DFT results

RPBE//r2SCAN+rVV10 predicts that ZrN (100) surface, bare before adsorption, with 1.2 × 10¹⁴ I atoms/cm² adsorbed (0.84 nm² slab cell) has an E_vac − E_F of 3.70 eV and a work-function difference, modified minus unmodified surface of 1.57 eV.
DFT (r2SCAN) gives an O atom (bonded to 1 In and 3 Zn; 3.59 Å from the defect) at an O vacancy (charge +2; the missing O was bonded to 4 Zn; nearest metals Zn at 1.9 Å, Zn at 2.2 Å, Zn at 2.5 Å, Zn at 2.5 Å and Zn at 3.3 Å) in amorphous oxide of In and Zn in the atomic ratio 1:5 (remark: not checked against measurements; a learned potential made the glass; without the cell's charged background, about 0.2 eV higher per unit of positive charge; with the core hole its sign may differ) an initial-state oxygen 1s core-electron binding energy minus its mean value in the film without defects of -0.01 eV and an initial-state chemical shift of the O 1s XPS binding energy from the same atom's defect-free value of -0.06 eV.
RPBE gives interfacial diffusion of Mg at the Cu(111)/Ti(0001) coincidence interface (4:3 coincidence cell, rotation angle 30°, Ti strained by -0.6% and -0.6%) (remark: the same calculation in r2SCAN missed its lab check; an idealized interface) a Mg_Cu–V_Cu pair migration barrier along [-101] of 0.85 eV and a Mg_Cu–V_Cu pair migration barrier along [1-21] of 0.85 eV.
r2SCAN on HSE06 geometries gives a Rh atom occupying a Ga lattice site in InGaZnO₄ (IGZO) (No. 10) (Ga and Zn ordered in rows, charge 0, spin 1, about Cs symmetry, nucleus: O with 1 Rh at 2.01 Å and 3 In at 2.21 to 2.24 Å, 2.01 Å from the atom with the most spin) a ¹⁷O quadrupole coupling constant of -3.26 MHz and a N↑ − N↓ in the atom's Voronoi cell of 0.009 electrons.
hybrid DFT (HSE06) gives V_N defect in the interface region of Si₃N₄ on Si(001) (in the amorphous Si₃N₄, 0.3 Å away from interface 1) (remark: one site in one model; one charge is only metastable; the defect moves or rebonds away from this site; this method missed its lab check) a (+1/-1) charge transition level above the Si VBM of 2.20 eV.
ωB97M-V/C-PCM//B3LYP-D4 predicts that the reaction of H₃O⁺(aq) with the AlN model cluster AlCl₂(H₂O)-NHAl(OH)₂(H₂O) that hydrolyzes the Al–N bond (reactants plus 3 explicit H2O, etchant conc. 1 M, hydrolysis route) (remark: this method missed its lab check; includes the metal's uptake of water; the metal may hold too few waters; forms with a further bridge, which can be much lower, were left out) has a complexation free energy at 25 °C (reactant complex minus separated reactants) of -17.7 kJ/mol, a ΔG(separated reactants → TS) at 25 °C for Al–N rupture of 4.8 kJ/mol and a ΔG of the product complex vs. separated reactants (25 °C) of -91.0 kJ/mol.
BEEF-vdW on rev-vdW-DF2 geometries predicts that an ordered monolayer of the alkyne C6H10 (R-C≡CH → RCC* + ½ H2, R = butyl) on pristine RuAl(110) (grafting density 3.19 molecules/nm², 2 per simulation cell) (remark: this kind of calculation missed its lab check; r2SCAN+rVV10's magnetism here may be an artefact; such changes were mostly too negative) has a WF shift vs. uncoated substrate of -1.05 eV.
PBE0-D3(BJ)/SMD//B3LYP-D4 predicts that the reaction of SiF₃-OH with the H₂PO₄⁻ ion in water that breaks the Si-O bond (associative attack at 1 molar etchant, with 3 more water molecules included explicitly) (remark: this method missed its lab check; in ωB97M-V/SMD it lies below a neighboring minimum, so is no barrier from that side) has a TS2 free energy referenced to the free reactants (H-transfer step, T = 25 °C) of 2.8 kJ/mol.